We ran HSE06 hybrid DFT on KAgReBr₃Cl₃ (space group P1, No. 1) and found that its net magnetic moment μ is 0.3 Bohr magnetons per atom.
We ran OFR2 on a neutral Ag-on-Sn antisite (next to 12 Cu) in AgCu8Sn3 (space group C2) (48-atom cell) and found that its N(E) within ~0.4 eV of EF is 0.277 states/eV per atom.
We ran r2SCAN+D4 on V(Sb) (q = 0) (next to 2 Al and 2 Ga) in Ga₅AlAs₄Sb₂ (space group Pmm2, No. 25) (24-atom supercell) and found that its calculated energy separation between the highest filled and lowest empty states is 0.000 eV.
We ran r2SCAN meta-GGA on Ca3MgS2O2 (space group Cmmm) and found that its formation energy from the elements is -2.3 eV per atom.
When W(Ru) (q = 0) (site 1 of 4) in Ta-W-Ru compound Ta₂WRu₉ (space group P4/mmm, No. 123) (48-atom supercell) is calculated with r2SCAN meta-GGA, the N(E) within ~0.4 eV of EF is 0.978 states/eV per atom.
When the Mg-Pd-Ga compound MgPd₆Ga₈ (space group R3̄, No. 148) is calculated with SevenNet-l3i5 (machine-learned potential), the GH is 17.15 GPa, the VRH Young's modulus is 48.65 GPa, the C11 is 119.1 GPa, the C12 is 79.32 GPa, the C13 is 86.16 GPa and the C33 is 164.3 GPa.
When the (100) surface of Cu8Si (space group I4/mmm) (15.0 Å film) is calculated with HSE12, the N(E) within ~0.2 eV of EF is 0.213 states/eV per atom.
We ran r2SCAN+rVV10 on a (110) slab of SnSe (tin selenide) (space group I4/m, No. 87) (thickness t = 12.1 Å) (remark: doubtful: it includes the strain energy of another functional's geometry) and found that its γ_surf is 0.2 J/m^2.
We ran AM05 on Ni(Ta) in Ta₂Si (tantalum silicide) (space group I4/mcm, No. 140) (on 1 of 16 sublattice sites) (remark: doubtful: it includes the strain energy of another functional's geometry) and found that its energy of substitution is 1.2 eV.
We ran HSEsol on Cs₂Zn₂STe₂ (space group C2/m, No. 12) and found that its calculated Eg is 2.3 eV.
We ran r2SCAN meta-GGA on a (112̄0) slab of Ni-Cu-Al compound Ni₂Cu₄Al (space group R3m, No. 160) (thickness t = 5.1 Å) and found that its net magnetic moment μ is 0.1 Bohr magnetons per atom.
When Cu(Mn) in Sc₂MnGe₂ (scandium manganese germanide) (space group P4/mbm, No. 127) (on 1 of 6 sublattice sites) is calculated with HSE06 hybrid DFT (remark: not the ground state), the energy of substitution is 0.3 eV.